Simulation summary

Ba₂PdLi (R3m) | r2SCAN | V/N: 39 Å^3/atom
CaAl₂SiGeO₈ (P3) | r2SCAN | εs: 7
Ru₃ZrSi₂ (P3̄m1) | SCAN+rVV10 | V/N: 14 Å^3/atom
Cd₃SeS₂ (Cmc2₁) | LDA (remark: doubtful: it includes the strain energy of another functional's geometry) | alloy formation enthalpy from the P63mc parent compounds CdS and CdSe: 1.625 meV atom⁻¹
BaCoRhGe₂ (I4̄m2) | r2SCAN | D(E) averaged from about 0.2 eV below to about 0.2 eV above EF: 0.293 states/eV per atom | Drude plasma energy ħω_p averaged over directions: 2.833 eV | ab-plane unscreened plasma frequency: 2.427 eV | Drude plasma energy ħω_p along the c axis: 3.506 eV | bulk resistivity × MFP, directional mean: 31.95 10⁻¹⁶ Ω m² | basal-plane ρλ: 38.38 10⁻¹⁶ Ω m²
NaAuBaSe₂ (P2/c) | PET-OMat-S (machine-learned potential) | ΔHf: -1.2 eV per atom
AgCuCdSiSe₄ (I4̄), uniaxial [110] strain of +1.2% | HSE06 (remark: without LO-TO splitting) | top zone-centre optical mode: 412 cm⁻¹
Hg₃SSe₂ (P3m1), at 4 GPa | PBEsol (remark: without LO-TO splitting) | top zone-centre optical mode: 290 cm⁻¹
InAl2Sb3 (Imm2) | AM05 | calculated minimum direct band gap: 0.754 eV
ordered LiGaSe₁.₅Te₀.₅ (C2), (010) plane strained biaxially by -2% | r2SCAN | lowest q = 0 optical phonon frequency ν_opt (minus sign if imaginary): 67.73 cm⁻¹ | mean electronic dielectric constant ε∞: 5.736 | directionally averaged long-wavelength refractive index: 2.395
Co₂AgGa₂ (P3̄m1) | PBEsol | lowest q = 0 optical phonon frequency ν_opt (minus sign if imaginary): 111.8 cm⁻¹
Cu₃Sn (P6₃/mmc), (0001) plane strained biaxially by -2% | HSE06 | lowest q = 0 optical phonon frequency ν_opt (minus sign if imaginary): 86.69 cm⁻¹